Computed values

Q: What does r²SCAN+rVV10 give for a single rhodium adatom at a close-packed step of Pt(100) (remark: functionals disagree on its spin)?
A: The ΔE(terrace → step foot) is -0.215 eV.

Task: estimate the r²SCAN+rVV10 result for a single Mn adatom at a close-packed step of Ir(100).
Answer: ΔE(terrace → step foot) -0.322 eV